Relaxed structures from a DFT study of interstitial Si near the interface of SiO2 on Si3N4

They can include metastable forms and reference structures, such as a clean host or a free molecule. Learned potentials proposed many of the starting structures, and made any amorphous part.

A periodic cell (H11N81O75Si98, charge +1, net moment 1 μB), relaxed in r2SCAN:
265
Lattice="11.3 0 0 0 11.3 0 0.0291 0.0511 25.4063" pbc="T T T"
O 6.289 10.144 0.124
Si 6.862 8.626 0.227
N 1.783 6.467 0.312
Si 3.202 9.73 0.293
O 10.491 10.589 0.323
O 8.983 5.902 0.361
N 10.709 7.865 0.41
Si 9.622 2.248 0.674
O 4.979 5.926 0.774
N 4.174 8.364 0.799
O 11.072 2.945 0.928
N 1.66 9.267 0.857
Si 1.14 2.011 1.045
Si 6.111 4.803 1.061
N 3.76 11.147 1.076
N 8.286 3.092 1.263
Si 3.468 3.823 1.294
Si 5.494 10.911 1.267
Si 10.003 6.616 1.391
N 6.25 1.038 1.601
O 2.548 2.532 1.654
N 5.076 3.513 1.704
N 9.254 0.871 1.835
N 6.62 7.967 1.814
Si 1.518 6.126 1.932
Si 10.608 11.122 1.882
N 11.197 5.503 1.977
Si 7.759 1.593 2.056
N 0.66 0.884 2.216
N 2.708 4.957 2.307
N 7.099 5.283 2.412
Si 5.02 8.413 2.354
Si 1.291 9.185 2.554
Si 5.503 2.159 2.704
Si 8.026 3.892 2.772
N 5.191 10.052 2.788
Si 7.391 6.924 2.929
N 9.147 7.105 2.885
H 10.259 9.047 2.933
N 10.971 9.768 2.86
Si 3.741 11.013 2.867
N 1.468 7.535 3.049
N 7.06 2.55 3.391
Si 10.971 4.606 3.425
H 3.625 6.871 3.451
N 2.366 10.177 3.498
N 4.29 1.259 3.618
N 0.873 3.422 3.727
N 9.482 3.836 3.706
N 4.396 7.481 3.673
Si 0.694 1.695 3.821
Si 2.38 4.235 3.82
H 9.684 1.743 4.061
N 10.47 1.278 4.485
Si 9.655 6.71 4.52
N 11.158 5.983 4.624
N 6.828 7.368 4.566
N 2.423 5.664 4.702
Si 1.336 6.906 4.69
N 1.938 1.129 4.902
N 3.432 3.511 4.969
Si 3.502 1.848 5.081
H 7.382 2.462 5.145
N 8.444 5.539 5.109
Si 5.247 7.198 5.132
Si 1.88 10.699 5.085
Si 9.019 3.993 5.42
N 0.344 10.387 5.73
Si 10.317 0.296 5.812
N 9.255 7.773 5.832
N 8.015 2.706 5.922
Si 3.319 4.977 5.92
Si 7.782 6.824 5.909
N 4.875 5.654 6.005
H 5.6 10.712 6.126
N 1.836 7.687 6.186
N 3.063 10.12 6.22
H 10.896 4.904 6.305
N 8.931 10.695 6.291
N 5.068 8.274 6.531
N 10.187 4.244 6.608
N 4.147 1.485 6.668
Si 3.351 8.491 6.754
Si 4.369 11.07 6.824
Si 9.279 9.076 6.875
N 2.295 5.162 7.325
N 10.79 0.827 7.354
Si 5.777 5.248 7.426
N 6.997 6.535 7.391
Si 0.367 10.61 7.447
Si 7.419 2.477 7.501
N 6.006 3.5 7.655
Si 1.814 6.765 7.699
N 7.69 9.161 7.744
Si 6.329 8.125 7.835
Si 7.984 10.892 7.753
N 6.764 0.842 7.908
N 10.72 9.252 7.957
Si 4.624 2.482 8.059
N 0.624 3.156 8.213
Si 10.252 3.757 8.2
N 3.174 7.643 8.281
N 1.617 0.137 8.364
Si 0.541 1.495 8.471
N 8.864 2.733 8.451
N 4.331 10.652 8.528
Si 1.966 4.085 8.583
N 3.267 3.113 8.869
N 4.901 5.525 8.855
N 0.519 6.837 8.874
Si 5.643 0.295 9.204
N 8.878 11.202 9.196
Si 0.165 8.473 9.255
Si 2.746 10.548 9.311
Si 4.306 7.007 9.42
N 5.63 8.127 9.462
Si 9.321 1.532 9.575
N 10.223 4.759 9.606
H 5.289 4.978 9.616
N 4.956 1.729 9.706
N 1.693 9.246 9.777
N 10.98 1.518 9.981
H 9.363 4.737 10.135
N 1.754 4.847 10.144
Si 0.236 5.671 10.204
N 6.47 10.625 10.303
Si 3.587 2.508 10.45
Si 8.046 11.196 10.681
Si 5.904 9.105 10.839
N 10.864 8.597 10.876
N 8.347 1.615 10.979
N 3.884 6.544 11.029
H 8.755 6.958 11.118
N 2.152 1.735 11.194
Si 0.393 2.28 11.321
Si 2.969 5.093 11.335
Si 2.482 0.116 11.447
Si 1.164 9.034 11.398
N 3.899 3.686 11.659
Si 9.948 7.474 11.802
N 11.157 6.191 11.859
N 4.487 9.161 11.921
O 7.065 8.745 11.953
N 1.194 10.544 12.178
Si 3.78 7.627 12.341
N 8.707 10.803 12.25
N 2.035 7.925 12.412
Si 8.995 1.239 12.498
N 10.63 1.798 12.658
O 2.24 5.362 12.779
O 5.757 4.758 13.015
Si 1.149 6.543 12.957
Si 7.46 9.955 13.018
N 6.099 11.077 13.034
Si 4.598 3.621 13.26
N 9.624 8.184 13.335
Si 4.665 10.227 13.297
O 3.26 11.197 13.258
H 10.165 9.034 13.456
O 5.352 2.233 13.551
O 7.987 1.683 13.709
N 4.69 7.068 13.776
Si 1.666 10.678 13.796
Si 6.467 1.172 13.97
Si 6.071 5.999 13.986
O 7.51 6.784 13.968
Si 0.07 1.907 14.166
O 1.227 3.023 14.17
O 0.811 0.491 14.526
O 0.85 6.853 14.538
O 3.617 3.77 14.601
Si 8.452 7.988 14.577
O 1.667 9.395 14.705
N 7.557 9.471 14.675
N 4.788 9.597 14.9
O 10.278 2.211 15.278
Si 4.521 7.935 15.266
Si 2.273 3.265 15.404
O 6.2 5.21 15.403
O 6.331 0.562 15.48
Si 1.56 7.971 15.492
Si 6.262 10.224 15.654
O 3.075 7.575 15.873
O 9.182 7.817 16.002
O 2.434 1.806 16.175
O 5.665 7.475 16.344
O 1.524 4.309 16.448
O 10.509 5.765 16.826
Si 6.349 6.04 16.778
Si 10.256 1.988 16.872
O 0.817 8.248 16.88
O 8.754 1.546 17.182
O 0.108 0.938 17.267
Si 9.35 6.808 17.261
O 6.132 9.989 17.253
Si 1.716 0.885 17.37
Si 0.227 4.65 17.424
O 7.851 6.167 17.363
O 1.997 10.565 17.483
O 10.608 3.346 17.637
O 5.487 5.222 17.828
Si 1.227 9.255 18.111
O 4.69 2.834 18.344
Si 7.968 1.813 18.561
O 7.282 3.284 18.577
Si 5.825 10.797 18.639
O 6.822 0.732 18.717
O 2.277 1.621 18.696
O 9.735 7.504 18.681
O 11.105 9.724 18.732
O 4.371 0.192 18.757
Si 5.807 3.943 18.756
O 0.636 5.138 18.892
Si 3.84 1.686 19.117
O 2.098 8.386 19.186
Si 10.001 8.859 19.556
O 9.052 1.515 19.711
O 8.566 9.568 19.762
O 6.036 9.851 19.938
O 5.731 4.588 20.225
O 3.832 6.547 20.211
Si 0.743 4.982 20.504
Si 2.509 7.465 20.485
O 3.94 2.142 20.658
O 1.842 3.813 20.716
Si 7.381 9.842 20.855
O 1.313 6.448 20.95
Si 4.829 5.606 21.105
O 10.63 8.764 21.056
Si 8.969 1.002 21.246
O 10.65 4.548 21.271
Si 3.13 3.248 21.515
O 7.674 11.326 21.489
O 10.249 0.082 21.596
O 2.889 8.47 21.706
O 8.941 2.42 22.032
O 3.971 4.551 21.997
O 5.789 6.541 21.975
O 7.281 8.709 22.006
Si 10.851 9.983 22.137
Si 10.036 3.555 22.448
O 1.129 10.289 22.363
O 2.649 2.435 22.8
Si 6.812 7.404 22.871
Si 2.19 9.217 22.949
O 11.271 2.664 22.969
O 8.093 6.486 23.267
O 10.127 9.484 23.488
Si 1.39 2.916 23.662
O 9.338 4.33 23.693
O 1.434 4.601 23.722
O 1.266 8.154 23.764
O 3.663 6.546 23.979
O 3.223 9.829 24.05
Si 8.324 5.36 24.425
N 6.102 7.785 24.381
Si 2.527 5.496 24.545
H 9.535 1.794 24.716
O 1.479 1.859 24.891
O 6.905 4.766 24.998
Si 4.688 7.167 25.112
Si 9.951 9.272 25.075
O 3.345 4.23 25.153
O 8.433 8.886 25.335
Si 1.063 7.989 25.355

A periodic cell (H11N81O75Si98, charge -1, net moment 1 μB), relaxed in r2SCAN:
265
Lattice="11.3 0 0 0 11.3 0 0.0291 0.0511 25.4063" pbc="T T T"
O 6.323 10.132 0.109
Si 6.888 8.611 0.222
N 1.812 6.461 0.312
Si 3.231 9.72 0.282
O 10.514 10.581 0.313
O 9.012 5.902 0.351
N 10.737 7.856 0.405
Si 9.653 2.245 0.671
O 5.009 5.918 0.769
N 4.204 8.356 0.792
N 1.689 9.259 0.845
O 11.105 2.943 0.908
Si 1.17 2.005 1.032
Si 6.143 4.797 1.063
N 3.797 11.14 1.05
N 8.323 3.094 1.263
Si 3.497 3.82 1.29
Si 5.53 10.907 1.251
Si 10.03 6.608 1.394
N 6.288 1.036 1.578
O 2.58 2.525 1.631
N 5.107 3.507 1.691
N 9.284 0.866 1.821
N 6.649 7.955 1.809
Si 1.548 6.122 1.936
Si 10.639 11.118 1.875
N 11.227 5.496 1.971
Si 7.792 1.593 2.051
N 0.69 0.878 2.196
N 2.736 4.951 2.302
N 7.131 5.276 2.409
Si 5.052 8.409 2.356
Si 1.326 9.179 2.549
Si 5.536 2.151 2.692
Si 8.062 3.887 2.782
N 11.005 9.759 2.841
N 5.227 10.052 2.767
Si 3.775 11.015 2.849
Si 7.42 6.918 2.938
N 9.175 7.097 2.883
H 10.291 9.045 2.945
N 1.502 7.53 3.048
N 7.09 2.543 3.381
Si 11.006 4.601 3.427
H 3.645 6.89 3.466
N 2.404 10.177 3.467
N 4.323 1.259 3.588
N 0.908 3.412 3.71
N 9.52 3.83 3.707
N 4.435 7.481 3.674
Si 0.731 1.683 3.819
Si 2.412 4.231 3.822
H 9.728 1.762 4.115
N 10.514 1.247 4.477
Si 9.688 6.7 4.525
N 11.193 5.976 4.612
N 6.86 7.358 4.565
N 2.45 5.654 4.704
Si 1.372 6.902 4.706
N 1.988 1.121 4.87
N 3.47 3.51 4.952
Si 3.548 1.848 5.072
N 8.477 5.531 5.107
Si 1.935 10.691 5.074
H 7.444 2.449 5.161
Si 5.276 7.197 5.15
Si 9.072 3.992 5.438
N 0.405 10.367 5.705
Si 10.379 0.272 5.824
N 9.3 7.758 5.83
N 8.098 2.684 5.917
Si 3.338 4.966 5.94
Si 7.819 6.823 5.917
N 4.889 5.659 6.011
H 5.632 10.729 5.994
N 1.88 7.669 6.195
N 3.125 10.106 6.173
N 8.997 10.661 6.277
H 10.925 4.931 6.356
N 5.11 8.275 6.533
N 4.214 1.493 6.622
N 10.235 4.24 6.626
Si 3.392 8.494 6.772
Si 4.439 11.07 6.77
Si 9.35 9.057 6.89
N 2.31 5.115 7.346
N 10.861 0.794 7.353
Si 5.816 5.244 7.427
N 7.028 6.531 7.387
Si 0.459 10.587 7.435
Si 7.483 2.449 7.499
N 6.077 3.514 7.584
Si 1.856 6.74 7.72
N 7.738 9.133 7.719
Si 8.033 10.867 7.731
N 6.833 0.813 7.819
Si 6.365 8.122 7.857
N 10.8 9.234 7.941
Si 4.682 2.505 8.036
Si 10.298 3.721 8.222
N 1.717 0.12 8.321
N 0.636 3.094 8.273
N 3.214 7.629 8.282
N 4.415 10.651 8.446
Si 0.605 1.429 8.517
N 8.944 2.666 8.451
Si 1.992 4.019 8.631
N 3.294 3.038 8.883
N 4.934 5.511 8.856
N 0.568 6.85 8.88
Si 5.699 0.309 9.142
N 8.875 11.147 9.196
Si 0.245 8.495 9.28
Si 4.337 6.996 9.444
Si 2.846 10.604 9.368
N 5.665 8.111 9.472
Si 9.381 1.454 9.588
N 5.155 1.819 9.586
N 10.242 4.774 9.581
H 5.289 4.934 9.612
N 1.738 9.307 9.807
N 11.035 1.286 10.007
H 9.41 4.698 10.149
N 1.755 4.815 10.151
Si 0.262 5.673 10.187
N 6.455 10.628 10.287
Si 3.66 2.384 10.486
Si 8.025 11.18 10.68
N 10.891 8.66 10.865
Si 5.886 9.112 10.869
N 8.371 1.599 10.953
N 3.851 6.546 11.029
H 8.783 7.021 11.055
N 2.145 1.632 11.229
Si 2.972 5.064 11.334
Si 3.3 0.278 11.437
Si 1.162 9.215 11.426
Si 0.543 1.071 11.479
N 3.901 3.655 11.664
N 11.176 6.225 11.805
Si 9.972 7.517 11.761
N 4.5 9.129 11.922
O 7.071 8.766 11.96
N 0.974 10.741 12.203
N 8.678 10.802 12.244
Si 3.749 7.657 12.343
Si 8.982 1.225 12.489
N 2.005 8.045 12.46
N 10.642 1.691 12.644
O 2.242 5.418 12.755
Si 1.142 6.593 12.925
O 5.723 4.787 13.032
Si 7.411 9.99 13.03
N 6.081 11.116 13.058
Si 4.456 10.405 13.243
Si 4.581 3.629 13.271
N 9.651 8.119 13.327
H 10.332 8.822 13.604
O 7.993 1.728 13.686
O 5.361 2.284 13.663
N 4.603 7.064 13.8
Si 1.392 10.65 13.88
Si 6.477 1.188 13.98
Si 5.999 6.045 13.993
O 7.437 6.835 13.976
O 2.981 10.711 14.043
O 1.178 3.077 14.149
Si 11.315 1.964 14.162
O 0.791 6.755 14.518
Si 8.454 7.998 14.537
O 0.675 0.564 14.637
O 3.572 3.809 14.602
O 0.784 9.35 14.634
N 7.661 9.516 14.672
N 4.959 9.601 14.833
Si 4.45 8.055 15.218
O 10.245 2.377 15.284
Si 2.22 3.301 15.377
O 6.155 5.269 15.42
Si 1.313 8.026 15.404
O 6.417 0.588 15.505
O 2.899 7.973 15.64
Si 6.331 10.237 15.607
O 9.171 7.789 15.977
O 2.394 1.856 16.173
O 1.458 4.333 16.445
O 5.404 7.465 16.433
Si 6.216 6.097 16.793
Si 10.241 2.02 16.853
O 10.37 5.708 16.864
O 0.767 8.127 16.925
O 0.07 0.946 17.247
O 8.748 1.543 17.174
O 6.234 9.984 17.233
Si 1.68 0.865 17.298
Si 9.254 6.814 17.257
Si 0.167 4.654 17.424
O 7.715 6.282 17.402
O 1.939 10.53 17.396
O 10.602 3.325 17.714
O 5.42 5.187 17.831
Si 1.212 9.212 18.062
O 4.69 2.787 18.334
Si 7.964 1.806 18.547
O 7.279 3.279 18.562
Si 5.856 10.773 18.593
O 4.384 0.141 18.713
O 2.268 1.535 18.662
Si 5.792 3.914 18.731
O 9.682 7.505 18.68
O 11.112 9.704 18.73
O 6.815 0.737 18.752
O 0.609 5.179 18.88
Si 3.829 1.625 19.071
O 2.11 8.391 19.174
Si 9.996 8.852 19.538
O 9.044 1.513 19.711
O 8.582 9.597 19.766
O 6.046 9.841 19.919
O 5.734 4.557 20.212
O 3.85 6.546 20.199
Si 0.741 4.988 20.477
Si 2.522 7.465 20.458
O 3.906 2.098 20.619
O 1.827 3.802 20.678
Si 7.38 9.841 20.841
O 1.336 6.44 20.945
O 10.622 8.749 21.047
Si 4.836 5.584 21.081
Si 8.969 0.992 21.238
O 10.657 4.55 21.269
Si 3.118 3.225 21.464
O 7.675 11.317 21.503
O 10.251 0.074 21.598
O 2.903 8.46 21.693
O 8.954 2.41 22.033
O 3.96 4.528 21.957
O 5.8 6.504 21.973
O 7.278 8.694 21.986
Si 10.854 9.967 22.122
Si 10.048 3.549 22.437
O 1.134 10.27 22.353
O 2.65 2.429 22.768
Si 6.821 7.387 22.854
Si 2.203 9.202 22.936
O 11.285 2.664 22.963
O 8.11 6.478 23.256
O 10.144 9.468 23.482
Si 1.407 2.913 23.649
O 9.355 4.325 23.685
O 1.455 4.596 23.722
O 1.286 8.137 23.758
O 3.688 6.536 23.974
O 3.24 9.814 24.035
Si 8.347 5.359 24.42
N 6.125 7.773 24.372
Si 2.551 5.488 24.544
H 9.557 1.798 24.711
O 1.505 1.853 24.875
O 6.932 4.761 24.995
O 3.375 4.226 25.146
Si 4.713 7.158 25.11
Si 9.977 9.261 25.071
O 8.459 8.869 25.329
Si 1.09 7.98 25.352

A periodic cell (H11N81O75Si98, charge -2), relaxed in r2SCAN:
265
Lattice="11.3 0 0 0 11.3 0 0.0291 0.0511 25.4063" pbc="T T T"
O 6.336 10.127 0.111
Si 6.907 8.608 0.225
N 1.83 6.458 0.318
Si 3.247 9.714 0.286
O 10.545 10.578 0.314
O 9.014 5.915 0.355
N 10.752 7.853 0.408
Si 9.674 2.236 0.667
O 5.031 5.911 0.768
N 4.222 8.351 0.793
O 11.13 2.927 0.901
N 1.709 9.252 0.857
Si 1.198 1.995 1.031
Si 6.162 4.788 1.063
N 3.814 11.131 1.06
N 8.346 3.087 1.262
Si 3.518 3.817 1.296
Si 5.547 10.9 1.257
Si 10.043 6.607 1.397
N 6.309 1.028 1.581
O 2.604 2.52 1.636
N 5.127 3.498 1.692
N 9.304 0.856 1.815
N 6.665 7.947 1.807
Si 1.564 6.118 1.942
Si 10.664 11.114 1.879
N 11.242 5.49 1.968
Si 7.815 1.586 2.051
N 0.721 0.867 2.194
N 2.755 4.948 2.305
N 7.148 5.266 2.407
Si 5.068 8.399 2.358
Si 1.349 9.172 2.564
Si 5.557 2.143 2.697
Si 8.082 3.881 2.781
N 11.026 9.753 2.841
N 5.249 10.041 2.771
Si 7.43 6.908 2.938
N 9.186 7.088 2.88
Si 3.797 11.005 2.864
H 10.311 9.044 2.963
N 1.52 7.521 3.057
N 7.113 2.536 3.379
Si 11.027 4.596 3.428
H 3.645 6.891 3.457
N 2.429 10.166 3.487
N 4.353 1.247 3.599
N 0.93 3.406 3.705
N 9.54 3.825 3.702
N 4.443 7.469 3.667
Si 0.76 1.676 3.819
Si 2.435 4.222 3.824
H 9.768 1.808 4.105
N 10.532 1.25 4.451
Si 9.698 6.689 4.521
N 11.206 5.971 4.607
N 6.857 7.338 4.556
N 2.46 5.637 4.715
Si 1.389 6.89 4.721
N 2.016 1.119 4.873
N 3.504 3.504 4.94
Si 3.577 1.843 5.085
N 8.492 5.517 5.107
Si 1.947 10.689 5.093
H 7.467 2.441 5.17
Si 5.273 7.19 5.154
Si 9.097 3.984 5.439
N 0.401 10.381 5.68
Si 10.372 0.282 5.802
N 9.29 7.761 5.793
N 8.129 2.674 5.917
Si 3.359 4.95 5.948
Si 7.821 6.813 5.905
N 4.9 5.657 6.019
N 1.899 7.647 6.206
N 3.109 10.106 6.222
H 5.583 10.704 6.194
N 8.98 10.678 6.231
H 10.964 4.914 6.345
N 5.102 8.27 6.525
N 10.279 4.217 6.608
N 4.214 1.515 6.652
Si 3.391 8.485 6.802
Si 9.322 9.071 6.834
Si 4.361 11.093 6.897
N 10.841 0.803 7.33
N 2.358 5.081 7.364
Si 5.823 5.263 7.448
N 7.04 6.539 7.376
Si 0.436 10.581 7.417
Si 7.515 2.454 7.506
N 6.112 3.539 7.566
Si 1.885 6.709 7.737
N 7.729 9.147 7.672
Si 8.036 10.877 7.712
N 6.846 0.829 7.81
Si 6.367 8.126 7.84
N 10.763 9.218 7.86
Si 4.741 2.527 8.049
Si 10.331 3.718 8.214
N 1.698 0.128 8.27
N 0.674 3.086 8.287
N 3.218 7.626 8.309
Si 0.595 1.421 8.497
N 8.977 2.663 8.45
N 4.327 10.761 8.592
Si 2.039 4.003 8.677
N 0.553 6.802 8.827
N 3.36 3.024 8.935
N 4.955 5.531 8.89
Si 5.729 0.337 9.169
Si 0.154 8.437 9.195
N 8.908 11.143 9.163
N 5.68 8.128 9.432
Si 4.345 7.02 9.502
Si 2.689 10.674 9.489
Si 9.416 1.441 9.584
N 5.327 1.895 9.61
N 10.236 4.778 9.554
H 5.36 4.988 9.648
N 1.578 9.335 9.768
N 11.076 1.252 10.012
H 9.484 4.561 10.194
N 1.781 4.84 10.161
Si 0.253 5.659 10.193
N 6.511 10.625 10.241
Si 3.934 2.453 10.507
N 10.701 8.498 10.727
Si 8.068 11.157 10.659
Si 5.87 9.14 10.821
N 8.42 1.571 10.948
N 3.872 6.636 11.098
H 8.617 6.863 11.163
Si 2.994 5.154 11.363
Si 0.941 9.071 11.359
Si 0.438 0.805 11.536
Si 2.748 0.773 11.464
N 3.918 3.72 11.679
Si 9.855 7.392 11.75
N 11.056 6.097 11.824
N 4.457 9.274 11.758
O 7.005 8.763 11.956
N 1.803 7.835 12.163
N 0.713 10.481 12.234
N 8.649 10.768 12.234
Si 3.594 7.909 12.398
Si 8.98 1.179 12.507
N 10.64 1.55 12.684
O 2.191 5.349 12.771
Si 1.059 6.506 12.905
N 3.162 0.246 13.049
Si 7.343 10.003 13.004
N 6.025 11.131 13.027
O 5.643 4.906 13.065
Si 4.569 3.695 13.309
N 9.62 8.104 13.296
Si 4.41 10.35 13.281
H 10.311 8.827 13.502
O 5.419 2.381 13.63
O 3.015 9.292 13.638
O 7.975 1.721 13.654
Si 1.716 10.496 13.693
N 4.575 7.255 13.813
Si 6.448 1.207 13.944
Si 5.912 6.18 14.009
O 7.405 6.87 14.003
Si 0.125 1.749 14.166
O 1.113 3.035 14.195
O 0.994 0.457 14.538
O 0.825 6.766 14.512
Si 8.433 8.037 14.524
O 3.541 3.804 14.62
O 0.89 9.387 14.692
N 7.594 9.538 14.651
N 4.862 9.819 14.992
O 10.27 2.03 15.255
Si 4.357 8.208 15.256
Si 2.186 3.294 15.382
O 6.03 5.383 15.437
Si 1.334 8.038 15.428
O 6.446 0.667 15.492
Si 6.345 10.326 15.642
O 2.893 7.886 15.872
O 9.166 7.854 15.965
O 2.389 1.883 16.23
O 1.437 4.356 16.436
O 5.419 7.619 16.436
Si 10.242 1.914 16.841
Si 6.17 6.222 16.794
O 10.34 5.742 16.863
O 0.699 8.136 16.937
O 8.749 1.476 17.231
Si 9.237 6.869 17.235
O 0.095 0.913 17.342
Si 1.704 0.854 17.332
O 6.364 10.092 17.276
Si 0.121 4.65 17.376
O 7.693 6.355 17.376
O 1.977 10.523 17.433
O 10.54 3.317 17.562
O 5.426 5.288 17.867
Si 1.209 9.206 18.05
O 4.703 2.849 18.322
O 7.299 3.337 18.521
Si 7.979 1.859 18.581
Si 5.903 10.838 18.626
O 4.421 0.185 18.692
O 2.296 1.538 18.695
Si 5.812 3.979 18.706
O 9.662 7.539 18.676
O 11.133 9.724 18.76
O 6.816 0.825 18.885
O 0.539 5.1 18.871
Si 3.862 1.666 19.057
O 2.107 8.382 19.17
Si 10.001 8.873 19.536
O 9.058 1.602 19.762
O 8.597 9.638 19.782
O 6.058 9.883 19.947
O 5.76 4.57 20.215
O 3.857 6.548 20.199
Si 2.517 7.455 20.441
Si 0.733 4.963 20.458
O 3.952 2.129 20.612
O 1.839 3.799 20.68
O 1.33 6.421 20.906
Si 7.397 9.866 20.859
Si 4.851 5.594 21.073
O 10.615 8.752 21.056
Si 8.984 1.013 21.264
O 10.665 4.534 21.287
Si 3.142 3.236 21.456
O 7.699 11.331 21.541
O 10.27 0.088 21.603
O 2.893 8.438 21.695
O 3.974 4.543 21.957
O 5.809 6.52 21.972
O 7.297 8.704 21.994
O 8.964 2.405 22.105
Si 10.86 9.973 22.119
O 1.143 10.266 22.361
Si 10.07 3.545 22.465
O 2.679 2.434 22.761
Si 6.838 7.392 22.851
Si 2.208 9.192 22.936
O 11.312 2.659 22.981
O 8.121 6.471 23.251
O 10.154 9.475 23.486
Si 1.441 2.911 23.649
O 9.394 4.337 23.713
O 1.479 4.594 23.727
O 1.293 8.133 23.768
O 3.707 6.536 23.98
O 3.248 9.804 24.038
Si 8.363 5.361 24.424
N 6.147 7.77 24.374
Si 2.571 5.487 24.549
H 9.574 1.79 24.707
O 1.548 1.851 24.875
O 6.951 4.753 24.993
Si 4.735 7.154 25.112
Si 9.997 9.262 25.073
O 3.396 4.224 25.151
O 8.478 8.878 25.34
Si 1.106 7.976 25.361
